When triclinic Ag₇HgMnGa₇O₈S₈ in #1 is calculated with r2SCANh (remark: the magnetic order is undecided), the largest site-resolved magnetic moment is 4.03 Bohr magnetons, the spontaneous magnetization is 0.10 T and the min(E_non-FM) − EFM is 0.0 meV per magnetic atom.
We ran r²SCAN on a H interstitial defect in monoclinic Y₅Ni₂ in #15 and found that its binding energy Eb of one inserted H atom is 0.95 eV, its partial atomic volume of a single added H atom is 3.4 Å³ and its change in total cell magnetisation on addition of one hydrogen atom is 0.00 Bohr magnetons.
When hexagonal HoNb₄Se₈ in #194 is calculated with r2SCAN+rVV10, the average volume per atom is 22.7 Å^3/atom.
When cubic Cs₈Ta₅V₃N₁₆ in #215 is calculated with r²SCAN, the formation energy from the elements is -1.05 eV/atom.
When tetragonal La₂Th in #139 is calculated with r2SCAN+rVV10, the incompressibility is 34 GPa.
We ran r²SCAN on Y6Ni23 in Fm-3m and found that its incompressibility is 134 GPa.
When a (0 0 1)-oriented surface of monoclinic Bi₂RhIrSe₂ in #4 is calculated with RPBE, the adsorption energy of atomic hydrogen at the GGA-RPBE level is -0.38 eV.
When triclinic Ca₁₅Ge₈SiO₃₂ in #1 is calculated with r²SCAN, the formation energy from the elements is -2.76 eV/atom.